Calculated properties

Formula	Method	Remark	Bond dissociation enthalpy at 298 K [kJ/mol]	Gibbs energy of reaction at 298 K and 1 bar [kJ/mol]	Gibbs energy of reaction at 500 K and 1 bar [kJ/mol]	Gibbs energy of reaction at 700 K and 1 bar [kJ/mol]
the gas-phase reaction Ni(allyl)2 → Ni(allyl) + allyl	ωB97M-V//PBE0-D3(BJ)	not checked against measurements; unsure, as CCSD(T) disagrees	320.9	261	219	179